NaCd2InSe2S2 in Fmm2
functional: DFT-r2SCAN
remark: without LO-TO splitting
highest-frequency Γ mode without LO–TO splitting: 303 cm⁻¹

Sr4SbBiO in I4mm
functional: DFT-r2SCAN
direction-averaged hole mass m_h (harmonic mean): 0.292 m_e

Li4SrN2 in I4_1/amd
functional: PET-OMAD-S (machine-learned potential)
ΔE_f: -0.51 eV/atom

TaNb2W2Ti in Cmmm
functional: DFT-HSE06
remark: without LO-TO splitting
highest-frequency Γ mode without LO–TO splitting: 201 cm⁻¹

LaCu2Pt3 in Cmmm
functional: MACE-MPA-0 (machine-learned potential)
G_VRH: 53.16 GPa
VRH-averaged elastic modulus E: 142.3 GPa
isotropic Poisson ratio (VRH): 0.338
longitudinal wave velocity of the polycrystalline aggregate: 4.043 km/s
polycrystalline transverse sound velocity: 2.000 km/s
θ_D from elastic constants: 256.3 K

Zr8LiPdAg2 in I4/mmm, applied [100]–[001] shear of +3%
functional: DFT-HSE06
electronic density of states near the Fermi level (within about 0.4 eV): 0.480 states/eV per atom
E(ε) − E(0): 3.316 meV/atom
shear stress τ: 1.740 GPa

C49 hafnium disilicide in Cmcm, at 4 GPa
functional: AM05
calculated band-gap energy: 0.00 eV
experimental value: HfSi2 (Cmcm) at ambient pressure: band gap 0 eV (metallic, no gap)

SnSeS4 in P2/m
functional: MS0
calculated minimum direct energy gap: 1.772 eV